First-principles data

[PET-MAD-S 1.6+D3(BJ) (machine-learned potential)] ordered Rb0.6Na0.4Br (space group I4/mmm), +1.5% biaxial strain in the (001) plane: volume = 35.9 Å³ per atom
[PET-OMat-S (machine-learned potential)] V3C2F (space group P-4m2): shear modulus (Hill average) = 89.80 GPa, Young's modulus (Hill average) = 225.4 GPa, elastic constant C11 = 327.6 GPa, elastic constant C12 = 36.74 GPa, elastic constant C13 = 86.24 GPa, elastic constant C33 = 306.9 GPa
[DFT-PBEsol] TaBiSr2O6 (space group Pmm2), at 2 GPa: lattice constant a = 3.957 Å, lattice constant b = 7.698 Å, lattice constant c = 5.301 Å, density = 6.799 g/cm³, mean distance to the nearest neighbour = 2.084 Å, shortest distance from Sr to its first shell of neighbours = 2.368 Å
[rev-vdW-DF2] PbGe2C (space group P3m1): volume = 19.6 Å³ per atom
[DFT-PBE] In3AlP4 (space group P-43m), -1.2% biaxial strain in the (001) plane: hole mass (harmonic mean over directions) = 0.207 m_e, energy relative to the unstrained cell = 2.184 meV/atom, mean in-plane stress, positive in tension = -1.177 GPa
[DFT (LDA)] SnHgS3 (space group R-3): formation energy = -0.39 eV per atom
[DFT-PBEsol] Cr3Li2TeO8 (space group R-3m): lattice constant a = 5.872 Å, lattice constant c = 15.16 Å, density = 4.683 g/cm³, mean distance to the nearest neighbour = 1.991 Å, shortest distance from O to its first shell of neighbours = 1.980 Å, longest distance from O to its first shell of neighbours = 2.104 Å
[PBE+D3(BJ)] AlLa3C (space group Pm-3m), +1.5% biaxial strain in the (001) plane: volume = 28.3 Å³ per atom